Simulation summary

ferroelectric Pca2_1 Hf0.5Zr0.5O2(111) film sandwiched between Ru(0001) electrodes under short-circuit conditions, 6 cation planes thick, ordered alloy, hcp Ru strained to fit the film, abrupt single-domain model, polarization counted from cubic fluorite, with Sr in place of all the outermost cations and 1 O removed for each outermost cation at its top interface, polarized away from the top interface, polarity named as it started, at the interface that the polarization points toward by r²SCAN+rVV10 (remark: not checked against measurements; the film didn't stay uniform, so its phase and any polarization are only the starting ones) → areal number density of film O to electrode Ru contacts 6.6 per nm², d_min(O_film–Ru_electrode) 2.04 Å, average contact length d_avg from oxygen in the film to ruthenium in the electrode 2.08 Å, areal number density of film Zr to electrode Ru contacts 17.7 per nm², d_min(Zr_film–Ru_electrode) 2.99 Å, average contact length d_avg from zirconium in the film to ruthenium in the electrode 3.43 Å